Simulation summary

| crystal | case | method | remark | result |
|---|---|---|---|---|
| amorphous In-Zn mixed oxide with a molar In-to-Zn ratio of 2:1 | O atom (bonded to 2 In and 2 Zn at 2.00 to 2.16 Å), sample 8, generated by quenching, no defect introduced | r²SCAN with semicore states | such values missed their lab check; a learned potential made the glass | C_Q(¹⁷O) -3.47 MHz |
| amorphous In-Ga oxide (In:Ga = 2:1) | O atom (bonded to 3 In and 1 Ga; 3.13 Å from the defect) at an O vacancy holding one H (charge +1; as H on metal; the missing O was bonded to 1 In and 2 Ga; nearest metals Ga at 1.9 Å, Ga at 2.5 Å, In at 2.6 Å, In at 2.9 Å and Ga at 3.6 Å) | LAK on r²SCAN geometries | such values missed their lab check; a learned potential made the glass | C_Q(¹⁷O) -1.73 MHz |
| amorphous Ga-Zn oxide (Ga:Zn = 1:5) | O atom (bonded to 4 Zn; 3.54 Å from the defect) at an O vacancy (charge +2; the missing O was bonded to 1 Ga and 2 Zn; nearest metals Zn at 2.2 Å, Zn at 2.3 Å, Ga at 2.7 Å, Ga at 3.1 Å and Zn at 3.3 Å) | LAK on r²SCAN geometries | such values missed their lab check; a learned potential made the glass; includes a lasting rearrangement of the glass | C_Q(¹⁷O) 2.51 MHz |
| amorphous In-Ga mixed oxide with a molar In-to-Ga ratio of 1:5 | O atom (bonded to 3 Ga; 3.90 Å from the defect) at interstitial H (charge +1; as a hydroxyl; nearest metals Ga at 2.5 Å, Ga at 2.6 Å, In at 2.7 Å, Ga at 3.2 Å and Ga at 3.4 Å) | r²SCAN | such values missed their lab check; a learned potential made the glass; includes a lasting rearrangement of the glass | C_Q(¹⁷O) 3.76 MHz; asymmetry η_Q of the quadrupole coupling tensor 0.53 |
| amorphous In-Ga-Zn-O (In:Ga:Zn = 1:3:6) | O atom (bonded to 4 Zn; 3.12 Å from the defect) at two interstitial H from a split H2 (charge 0; as one H on metal and a hydroxyl; the metals nearest to either H are Zn at 1.7 Å, Zn at 1.8 Å, Ga at 2.3 Å, Zn at 2.5 Å and In at 2.7 Å) | LAK on r²SCAN geometries | such values missed their lab check; a learned potential made the glass | C_Q(¹⁷O) 1.75 MHz |
| amorphous In-Ga-Zn-O (In:Ga:Zn = 1:4:1) | O atom (bonded to 3 Ga and 1 Zn; 3.49 Å from the defect) at an O vacancy holding two H (charge 0; as two H on metals; the missing O was bonded to 1 In, 1 Ga and 2 Zn; nearest metals Zn at 1.9 Å, Zn at 2.0 Å, In at 2.2 Å, Ga at 2.3 Å and Ga at 3.6 Å) | HSE06 on r²SCAN geometries | such values missed their lab check; a learned potential made the glass; includes a lasting rearrangement of the glass | C_Q(¹⁷O) -3.04 MHz |
| amorphous In-Ga mixed oxide with a molar In-to-Ga ratio of 1:2 | O atom (bonded to 1 In and 2 Ga at 1.84 to 2.17 Å), sample 4, generated by quenching, no defect introduced | r²SCAN with semicore states | such values missed their lab check; a learned potential made the glass | C_Q(¹⁷O) 6.02 MHz |
| amorphous Ga-Zn mixed oxide with a molar Ga-to-Zn ratio of 5:1 | O atom (bonded to 3 Ga; 2.56 Å from the defect) at interstitial H (charge -1; as H on metal; nearest metals Ga at 1.7 Å, Zn at 1.7 Å, Ga at 3.0 Å, Ga at 3.1 Å and Ga at 3.2 Å) | r²SCAN | such values missed their lab check; a learned potential made the glass; usually not the lowest form at this charge; includes a lasting rearrangement of the glass | C_Q(¹⁷O) 5.02 MHz; asymmetry η_Q of the quadrupole coupling tensor 0.27 |
| amorphous Ga-Zn mixed oxide with a molar Ga-to-Zn ratio of 1:1 | O atom (bonded to 1 Ga and 2 Zn; 1.57 Å from the defect) at interstitial H (charge +1; as a hydroxyl; nearest metals Zn at 2.5 Å, Ga at 2.5 Å, Ga at 2.5 Å, Ga at 2.6 Å and Zn at 2.8 Å) | HSE06 on r²SCAN geometries | such values missed their lab check; a learned potential made the glass; includes a lasting rearrangement of the glass | C_Q(¹⁷O) -4.19 MHz |
| low-density amorphous InGaZnO4 (5.24 g/cm³) | O atom (bonded to 2 Ga and 1 Zn; 2.69 Å from the defect) at an O vacancy with one H 3.1 Å away (charge -1; as H on metal; the missing O was bonded to 1 In, 2 Ga and 1 Zn; the metals nearest to the vacant site are Zn at 1.6 Å, In at 2.0 Å, Ga at 2.3 Å, In at 3.2 Å and Ga at 3.4 Å) | LAK on r²SCAN geometries | such values missed their lab check; a learned potential made the glass; it may ionize in a larger cell; metals trap two of the electrons, and in HSE06 such forms are almost never as stable as charge +1 | C_Q(¹⁷O) 4.37 MHz |
| amorphous In-Ga-Zn oxide (In:Ga:Zn = 2:1:2) | O atom (bonded to 1 In, 1 Ga and 1 Zn; to 1 In, 1 Ga and 2 Zn without the defect; 2.46 Å from the defect) at an O vacancy holding two H (charge 0; as two H on metals; the missing O was bonded to 2 In and 1 Zn; nearest metals Zn at 2.0 Å, In at 2.1 Å, Zn at 2.9 Å, In at 3.1 Å and Zn at 3.4 Å) | r²SCAN | such values missed their lab check; a learned potential made the glass; includes a lasting rearrangement of the glass | C_Q(¹⁷O) 5.74 MHz; asymmetry η_Q of the quadrupole coupling tensor 0.19 |
| amorphous Ga-Zn mixed oxide with a molar Ga-to-Zn ratio of 2:1 | O atom (bonded to 3 Zn at 1.86 to 1.90 Å), sample 3, generated by quenching, no defect introduced | LAK on r²SCAN geometries | such values missed their lab check; a learned potential made the glass | C_Q(¹⁷O) 5.14 MHz |